Calculated properties

[LC-ωPBE-D3(BJ)/SMD//B3LYP-D4] Ge-N bond-breaking reaction in wet etching of an oxidized germanium nitride surface (modeled as the cluster Ge(OH)3-NHGe(OH)3) by aqueous H3PO4, 3 additional explicit water molecules, 1 M etchant, associative mechanism (remark: this method missed its lab check): relative Gibbs energy of the pre-reactive complex (25 °C, separated reactants as zero) = 11.6 kJ/mol, Gibbs energy of activation Δ‡G for TS1 measured from the isolated reactants (formation of the Ge-O bond, 25 °C) = 16.6 kJ/mol, free energy ΔG of the reaction intermediate referenced to infinitely separated reactants (adduct, 25 °C) = -8.7 kJ/mol, Gibbs energy of the Ge–N cleavage transition state (TS2) at 25 °C measured from the reactants at infinite separation = 8.4 kJ/mol, ΔGPC relative to isolated reactants (T = 25 °C) = -28.8 kJ/mol
[r²SCAN+rVV10//rev-vdW-DF2] the reaction CH2* → CH* + H* on Si-terminated NbSi2(10-12) (remark: the same calculation in rev-vdW-DF2 missed its lab check): transition-state energy relative to the adsorbed reactant = 0.64 eV